Calculated properties

compound  space group  system  functional  result
ordered RhNiAs0.5P0.5  P4mm  Pt at the Rh position (next to 1 P), 1 out of 8  TM  substitution energy E_sub 0.87 eV
Sc3PtC  Imma  -  r2SCAN  unit-cell edge length a 6.315 Å; cell length b 8.791 Å; c 6.270 Å